Simulation summary

[r2SCAN] MgO [Fm-3m], Li on Mg's site next to Ti on Mg's site, in its lowest form at each charge (remark: the supercell may bias an open shell's anisotropy; not checked against measurements): slope of the formation energy with tensile biaxial strain in the (001) plane (charge 0, minimum over orientations) = -33 meV/%, slope of the formation energy with tensile biaxial strain in the (001) plane (charge 0, maximum over orientations) = 7 meV/%, slope of the formation energy with tensile strain under uniaxial stress along [110] (charge 0, minimum over orientations) = -15 meV/%, slope of the formation energy with tensile strain under uniaxial stress along [110] (charge 0, maximum over orientations) = 3 meV/%
[HSE06] m-HfO2, Fe interstitial (Fe_i), charge-state-specific ground-state geometry (remark: the supercell may bias an open shell's anisotropy; not checked against measurements): slope of the formation energy with tensile biaxial strain in the (001) plane (charge +2, Fermi level at the valence band top) = -115 meV/%, slope of the formation energy with tensile strain under uniaxial stress along [100] (charge +2, Fermi level at the valence band top) = 9 meV/%